Calculated properties

Cs2KNaOI2 (Immm), +2.4% biaxial strain in the (001) plane by HSE06 -> theoretical smallest direct gap 2.663 eV
orthorhombic HfScRh2Cu2Si4 (C222) by r2SCAN -> density of states within about 0.4 eV of the Fermi level 0.498 states/eV per atom, highest zone-centre vibration of the computed cell 515.1 cm⁻¹, energy of mixing from ScRhCuSi2 and HfRhCuSi2 in the I-4m2 structure 3.997 meV/atom
Li2Ag2TiSe4 (C222) by HSE06 -> theoretical smallest direct gap 2.302 eV, hole mass (harmonic mean over directions) 0.619 m_e
monoclinic Cs2CaZn2Se3S (Cm) by r2SCAN (remark: without LO-TO splitting) -> top optical phonon 252 cm⁻¹
Mn2OsSi (Pmmm) by PBEsol+SOC (remark: doubtful) -> density of states within about 0.2 eV of the Fermi level 0.591 states/eV per atom, largest spin moment on one atom 2.657 μB, largest orbital moment on one atom, in size 0.043 μB
alpha-HfNCl by LDA -> volume 18 Å³ per atom
orthorhombic La2PdIrIn4 (Amm2) by HSE06 -> volume 24 Å³ per atom
orthorhombic Hf4N4SO (Cmmm) by PBEsol -> mean electronic relative permittivity 6.079, long-wavelength refractive index (mean over directions) 2.466
tetragonal YSn2N3 (I4/mmm) by r²SCAN+SOC -> volume 14 Å³ per atom
monoclinic Mg2Sb2S4BrCl (Cm) by r2SCAN (remark: without LO-TO splitting) -> top optical phonon 342 cm⁻¹
tetragonal Ag2Pd3Zn (P4/mmm) by HSE06 -> energy of formation -0.4 eV per atom
monoclinic In3AlN2Sb2 (Cm) by PET-OMAD-S (machine-learned potential) -> shear modulus (Hill average) 24.09 GPa, Young's modulus (Hill average) 64.06 GPa, highest zone-centre vibration of the computed cell 676.8 cm⁻¹, Poisson's ratio (Hill average) 0.330, longitudinal speed of sound in a polycrystal 3.915 km/s, transverse speed of sound in a polycrystal 1.974 km/s
tetragonal VNb2CN2 (I4/mmm) by r2SCAN -> energy of formation -1.0 eV per atom
Na4BrCl3 (Amm2) by PBEsol (remark: doubtful) -> hole mass (harmonic mean over directions) 2.535 m_e
hexagonal Ca3NBi (P63/mmc), cell parameters taken from Ca3NSb by r2SCAN (remark: without LO-TO splitting) -> top optical phonon 615 cm⁻¹
rhombohedral CdTlP3O6 (R3) by PBEsol -> lowest optical phonon at the zone centre (negative if imaginary) 53.28 cm⁻¹, mean electronic relative permittivity 3.752, long-wavelength refractive index (mean over directions) 1.937, birefringence (extraordinary less ordinary index) 0.009